{"compound": "Au1 Hf1 Zn2", "space_group": "No. 225", "method": "MACE-MPA-0 (machine-learned potential)", "V/N [Å^3/atom]": 16.6}
{"compound": "Br2 I1 Li1", "space_group": "No. 194", "system": "+1% uniaxial strain along [1-100]", "method": "r²SCAN", "calculated lowest direct band-gap energy E_dir [eV]": 0.994}